Simulation summary

PtSc$_{2}$O$_{2}$ (I4/mmm) by SevenNet-l3i5 (machine-learned potential) → elastic constant C44 20.53 GPa, Poisson's ratio (Hill average) 0.366, longitudinal speed of sound in a polycrystal 4.571 km/s, transverse speed of sound in a polycrystal 2.101 km/s, elastic Debye temperature 289.3 K
PbSi4C5 (R3m) by r2SCAN → density 5.361 g/cm³, mean distance to the nearest neighbour 1.901 Å, lattice constant a 3.201 Å, lattice constant c 39.74 Å, mean distance from the Pb site to its 4 nearest neighbours 2.171 Å
Ir5Au (P4/mmm) by optB88-vdW → volume 15.2 Å³ per atom
MgTiPtZn (F-43m) by r2SCAN → electron-phonon coupling constant λ 0.475, electrons' mean free path at 300 K 8.743 nm
SnHgCu$_{2}$S$_{2}$Te$_{2}$ (Fmm2) by HISS (remark: doubtful) → calculated band gap 0.77 eV
ordered AlP$_{0.5}$Sb$_{0.5}$ (Pmc2$_{1}$), +2.4% [001] uniaxial strain by PBEsol → energy relative to the unstrained cell 5.310 meV/atom, uniaxial stress, positive in tension 2.905 GPa
Rh$_{2}$MgCaC$_{2}$ (Fmmm) by PBEsol → density 5.587 g/cm³, mean distance to the nearest neighbour 2.062 Å, lattice constant a 7.612 Å, lattice constant b 7.619 Å, lattice constant c 12.06 Å, mean distance from the C site to its 2 nearest neighbours 1.906 Å
InNa$_{2}$CsCl$_{6}$ (R3) by PBEsol → static permittivity 7.6